Relaxed structures from a DFT study of SrF2 (Fm-3m); fluorite-type structure, in shear on (111) along [11-2]

They can include metastable forms, forms that only their symmetry keeps from distorting, and reference structures, such as a clean host or a free molecule. Many lattices were held, and may come from another functional.

The crystal (SrF2), relaxed in r2SCAN with its shear strain held at 1.4% and its other strains free:
{"group": "C2/m", "cell": {"a": 7.059, "b": 4.091, "c": 4.121, "beta": 125.42}, "sites": [["F", "4i", 0.2493, 0, 0.7487], ["Sr", "2a", 0, 0, 0]]}

The crystal (SrF2), relaxed in r2SCAN with its shear strain held at 3.5% and its other strains free:
{"group": "C2/m", "cell": {"a": 7.017, "b": 4.087, "c": 4.164, "beta": 125.7}, "sites": [["F", "4i", 0.2484, 0, 0.7469], ["Sr", "2a", 0, 0, 0]]}

The crystal (SrF2), relaxed in r2SCAN with its shear strain held at 7% and its other strains free:
{"group": "C2/m", "cell": {"a": 6.953, "b": 4.083, "c": 4.237, "beta": 126.25}, "sites": [["F", "4i", 0.247, 0, 0.7445], ["Sr", "2a", 0, 0, 0]]}

The crystal (SrF2), relaxed in r2SCAN with its shear strain held at 10.5% and its other strains free:
{"group": "C2/m", "cell": {"a": 6.9, "b": 4.08, "c": 4.313, "beta": 126.93}, "sites": [["F", "4i", 0.2458, 0, 0.7429], ["Sr", "2a", 0, 0, 0]]}

The crystal (SrF2), relaxed in r2SCAN with its shear strain held at 14% and its other strains free:
{"group": "C2/m", "cell": {"a": 6.859, "b": 4.078, "c": 4.393, "beta": 127.71}, "sites": [["F", "4i", 0.2446, 0, 0.7419], ["Sr", "2a", 0, 0, 0]]}

The crystal (SrF2), relaxed in r2SCAN with its shear strain held at 17.5% and its other strains free:
{"group": "C2/m", "cell": {"a": 6.827, "b": 4.075, "c": 4.476, "beta": 128.51}, "sites": [["F", "4i", 0.2438, 0, 0.7412], ["Sr", "2a", 0, 0, 0]]}

The crystal (SrF2), relaxed in r2SCAN with its shear strain held at 21% and its other strains free:
{"group": "C2/m", "cell": {"a": 6.811, "b": 4.072, "c": 4.563, "beta": 129.42}, "sites": [["F", "4i", 0.2431, 0, 0.7413], ["Sr", "2a", 0, 0, 0]]}

The crystal (SrF2), relaxed in r2SCAN with its shear strain held at 24.5% and its other strains free:
{"group": "C2/m", "cell": {"a": 6.819, "b": 4.067, "c": 4.659, "beta": 130.43}, "sites": [["F", "4i", 0.2424, 0, 0.7425], ["Sr", "2a", 0, 0, 0]]}

The crystal (SrF2), relaxed in r2SCAN with its shear strain held at 28% and its other strains free:
{"group": "C2/m", "cell": {"a": 6.836, "b": 4.059, "c": 4.761, "beta": 131.38}, "sites": [["F", "4i", 0.2419, 0, 0.7443], ["Sr", "2a", 0, 0, 0]]}

The crystal (SrF2), relaxed in r2SCAN with its shear strain held at 35% and its other strains free:
{"group": "C2/m", "cell": {"a": 6.787, "b": 4.018, "c": 5.017, "beta": 130.97}, "sites": [["F", "4i", 0.2394, 0, 0.7642], ["Sr", "2a", 0, 0, 0]]}

The crystal (SrF2), relaxed in r2SCAN with its shear strain held at 33.25% and its other strains free:
{"group": "C2/m", "cell": {"a": 6.822, "b": 4.035, "c": 4.937, "beta": 131.68}, "sites": [["F", "4i", 0.2406, 0, 0.7574], ["Sr", "2a", 0, 0, 0]]}

The crystal (SrF2), relaxed in r2SCAN with its shear strain held at 31.5% and its other strains free:
{"group": "C2/m", "cell": {"a": 6.844, "b": 4.046, "c": 4.872, "beta": 131.92}, "sites": [["F", "4i", 0.2412, 0, 0.7507], ["Sr", "2a", 0, 0, 0]]}

The crystal (SrF2), relaxed in r2SCAN with its shear strain held at 32.37% and its other strains free:
{"group": "C2/m", "cell": {"a": 6.842, "b": 4.042, "c": 4.902, "beta": 131.97}, "sites": [["F", "4i", 0.241, 0, 0.753], ["Sr", "2a", 0, 0, 0]]}

The crystal (SrF2), relaxed in PBEsol with its shear strain held at 1.4% and its other strains free:
{"group": "C2/m", "cell": {"a": 7.026, "b": 4.071, "c": 4.102, "beta": 125.42}, "sites": [["F", "4i", 0.2493, 0, 0.7487], ["Sr", "2a", 0, 0, 0]]}

The crystal (SrF2), relaxed in PBEsol with its shear strain held at 3.5% and its other strains free:
{"group": "C2/m", "cell": {"a": 6.983, "b": 4.066, "c": 4.145, "beta": 125.68}, "sites": [["F", "4i", 0.2483, 0, 0.7467], ["Sr", "2a", 0, 0, 0]]}

The crystal (SrF2), relaxed in PBEsol with its shear strain held at 7% and its other strains free:
{"group": "C2/m", "cell": {"a": 6.922, "b": 4.062, "c": 4.219, "beta": 126.23}, "sites": [["F", "4i", 0.2471, 0, 0.7447], ["Sr", "2a", 0, 0, 0]]}

The crystal (SrF2), relaxed in PBEsol with its shear strain held at 10.5% and its other strains free:
{"group": "C2/m", "cell": {"a": 6.869, "b": 4.057, "c": 4.295, "beta": 126.9}, "sites": [["F", "4i", 0.2458, 0, 0.743], ["Sr", "2a", 0, 0, 0]]}

The crystal (SrF2), relaxed in PBEsol with its shear strain held at 14% and its other strains free:
{"group": "C2/m", "cell": {"a": 6.829, "b": 4.052, "c": 4.376, "beta": 127.64}, "sites": [["F", "4i", 0.2447, 0, 0.742], ["Sr", "2a", 0, 0, 0]]}

The crystal (SrF2), relaxed in PBEsol with its shear strain held at 17.5% and its other strains free:
{"group": "C2/m", "cell": {"a": 6.798, "b": 4.047, "c": 4.459, "beta": 128.42}, "sites": [["F", "4i", 0.2438, 0, 0.7415], ["Sr", "2a", 0, 0, 0]]}

The crystal (SrF2), relaxed in PBEsol with its shear strain held at 21% and its other strains free:
{"group": "C2/m", "cell": {"a": 6.785, "b": 4.043, "c": 4.548, "beta": 129.34}, "sites": [["F", "4i", 0.243, 0, 0.742], ["Sr", "2a", 0, 0, 0]]}

The crystal (SrF2), relaxed in PBEsol with its shear strain held at 24.5% and its other strains free:
{"group": "C2/m", "cell": {"a": 6.79, "b": 4.035, "c": 4.646, "beta": 130.25}, "sites": [["F", "4i", 0.2423, 0, 0.7433], ["Sr", "2a", 0, 0, 0]]}

The crystal (SrF2), relaxed in PBEsol with its shear strain held at 31.5% and its other strains free:
{"group": "C2/m", "cell": {"a": 6.767, "b": 4.001, "c": 4.874, "beta": 130.74}, "sites": [["F", "4i", 0.2405, 0, 0.7564], ["Sr", "2a", 0, 0, 0]]}

The crystal (SrF2), relaxed in PBEsol with its shear strain held at 28% and its other strains free:
{"group": "C2/m", "cell": {"a": 6.793, "b": 4.023, "c": 4.751, "beta": 130.91}, "sites": [["F", "4i", 0.2416, 0, 0.747], ["Sr", "2a", 0, 0, 0]]}

The crystal (SrF2), relaxed in RPBE with its shear strain held at 1.4% and its other strains free:
{"group": "C2/m", "cell": {"a": 7.276, "b": 4.212, "c": 4.248, "beta": 125.39}, "sites": [["F", "4i", 0.2496, 0, 0.7493], ["Sr", "2a", 0, 0, 0]]}

The crystal (SrF2), relaxed in RPBE with its shear strain held at 3.5% and its other strains free:
{"group": "C2/m", "cell": {"a": 7.233, "b": 4.201, "c": 4.295, "beta": 125.58}, "sites": [["F", "4i", 0.2488, 0, 0.7478], ["Sr", "2a", 0, 0, 0]]}

The crystal (SrF2), relaxed in RPBE with its shear strain held at 7% and its other strains free:
{"group": "C2/m", "cell": {"a": 7.177, "b": 4.184, "c": 4.379, "beta": 126.05}, "sites": [["F", "4i", 0.2478, 0, 0.7466], ["Sr", "2a", 0, 0, 0]]}

The crystal (SrF2), relaxed in RPBE with its shear strain held at 10.5% and its other strains free:
{"group": "C2/m", "cell": {"a": 7.13, "b": 4.167, "c": 4.466, "beta": 126.58}, "sites": [["F", "4i", 0.2469, 0, 0.746], ["Sr", "2a", 0, 0, 0]]}

The crystal (SrF2), relaxed in RPBE with its shear strain held at 14% and its other strains free:
{"group": "C2/m", "cell": {"a": 7.095, "b": 4.151, "c": 4.558, "beta": 127.17}, "sites": [["F", "4i", 0.2461, 0, 0.7462], ["Sr", "2a", 0, 0, 0]]}

The crystal (SrF2), relaxed in RPBE with its shear strain held at 17.5% and its other strains free:
{"group": "C2/m", "cell": {"a": 7.07, "b": 4.133, "c": 4.657, "beta": 127.75}, "sites": [["F", "4i", 0.2454, 0, 0.7473], ["Sr", "2a", 0, 0, 0]]}

The crystal (SrF2), relaxed in RPBE with its shear strain held at 21% and its other strains free:
{"group": "C2/m", "cell": {"a": 7.051, "b": 4.114, "c": 4.763, "beta": 128.23}, "sites": [["F", "4i", 0.2448, 0, 0.7494], ["Sr", "2a", 0, 0, 0]]}

The crystal (SrF2), relaxed in RPBE with its shear strain held at 24.5% and its other strains free:
{"group": "C2/m", "cell": {"a": 7.016, "b": 4.09, "c": 4.885, "beta": 128.06}, "sites": [["F", "4i", 0.2443, 0, 0.7554], ["Sr", "2a", 0, 0, 0]]}

The crystal (SrF2), relaxed in RPBE with its shear strain held at 28% and its other strains free:
{"group": "C2/m", "cell": {"a": 6.959, "b": 4.062, "c": 5.037, "beta": 127.02}, "sites": [["F", "4i", 0.2438, 0, 0.7651], ["Sr", "2a", 0, 0, 0]]}

The crystal (SrF2), relaxed in RPBE with its shear strain held at 26.25% and its other strains free:
{"group": "C2/m", "cell": {"a": 6.987, "b": 4.078, "c": 4.953, "beta": 127.71}, "sites": [["F", "4i", 0.2441, 0, 0.7596], ["Sr", "2a", 0, 0, 0]]}

The crystal (SrF2), relaxed in RPBE with its shear strain held at 25.38% and its other strains free:
{"group": "C2/m", "cell": {"a": 7.003, "b": 4.085, "c": 4.917, "beta": 127.95}, "sites": [["F", "4i", 0.2442, 0, 0.7574], ["Sr", "2a", 0, 0, 0]]}

The crystal (SrF2), relaxed in RPBE with its shear strain held at 23.19% and its other strains free:
{"group": "C2/m", "cell": {"a": 7.028, "b": 4.101, "c": 4.836, "beta": 128.18}, "sites": [["F", "4i", 0.2445, 0, 0.7529], ["Sr", "2a", 0, 0, 0]]}
